Simulation summary

B2 ScMg [Pm-3m] by r2SCAN meta-GGA → density of states at the Fermi level 1.01 per eV per atom
Ca₂AgAu₃Al₄ [P-4m2, No. 115] by r2SCAN meta-GGA → density of states at the Fermi level 0.42 per eV per atom
BaPt₂CuZn₄ [R-3m, No. 166] by r2SCAN meta-GGA → density of states at the Fermi level 0.53 per eV per atom
Sr₃Pt₂Au [Cmmm, No. 65] by r2SCAN meta-GGA → density of states at the Fermi level 0.34 per eV per atom